Computed values

PBEsol gives ordered In0.8Ga0.2Sb0.2As0.8 [I-4m2, No. 119] a V/N of 28.3 Å³ per atom.
PBEsol predicts that Fe2P-type BaCl2 (uniaxial ε_[11-20] = -1.5%, ε_⊥ = 0) has a mean nearest-neighbour distance of 3.086 Å, a smallest first-neighbour distance of barium of 2.989 Å and a first-shell Ba bond distance (max.) of 3.324 Å.
PBEsol predicts that Co2Ag3Cu [P2/m] (+0.75% shear strain between [100] and [010]) has an average DOS within approximately ±0.2 eV of the Fermi level of 0.919 states/eV per atom, a near-E_F spin polarization of -67.21 %, a maximum site-projected spin moment of 1.720 Bohr magnetons, a total energy per atom referenced to zero strain of 0.134 meV per atom and a stress in shear of 0.415 GPa.
SCAN gives B2 ZrPd an average DOS within approximately ±0.2 eV of the Fermi level of 0.998 states/eV per atom and an avg. Fermi velocity v_F of 5.326 10⁵ m/s.
revPBE gives CrN [I4/mmm, No. 139] (uniaxial ε_[001] = +2%, ε_⊥ = 0) a net spin moment of 0.00 μ_B/atom.
PBE+D3(BJ) gives ScAuH2F2 [R3m, No. 160] (at the lattice parameters of LuAuH2F2) a mean nearest-neighbour distance of 1.974 Å and a mean distance between the scandium site and the 7 closest atoms of 2.063 Å.
PBE+D3(BJ) predicts that VTaSe4 [P-6m2, No. 187] (-3% biaxial strain parallel to (0001)) has a net spin moment of 0.16 μ_B/atom.
rigid-ion Morse (force field) predicts that ZrSiO4 [F-43m, No. 216] (-0.5% biaxial strain parallel to (110)) has a wavenumber of the lowest-lying optical phonon at the Brillouin zone centre (negative if imaginary) of 57.72 cm⁻¹.